K6RhF12 (#2) by DFT-r2SCAN => spin splitting between the valence band edges 0.27 eV, energy separation between the spin-up and spin-down conduction band minima 2.26 eV
BaNi2Ga9 (#191) by DFT-r2SCAN => gallium 4p occupation number per atom 2.1, occupied Ga 4p band center relative to the Fermi level -4.25 eV
Ba2MgAu3Zn4 (#115) by DFT-r2SCAN => Im ε_inter at ħω = 3 eV 8.2, Im ε_inter at ħω = 5 eV 5.6
Hf4RhCu3 (#47) by DFT-r2SCAN => hafnium 5d occupation number per atom 3.1, occupied Hf 5d band center relative to the Fermi level -2.45 eV, rhodium 4d occupation number per atom 8.3, occupied Rh 4d band center relative to the Fermi level -3.41 eV, copper 3d occupation number per atom 9.6, occupied Cu 3d band center relative to the Fermi level -3.51 eV